Q: What does SOGGA give for LuCuCoAsP [C222₁] (remark: doubtful: it includes the strain energy of another functional's geometry)?
A: The energy of mixing from LuCuCoP2 and LuCuCoAs2 in the I-4m2 structure is 8.231 meV/atom.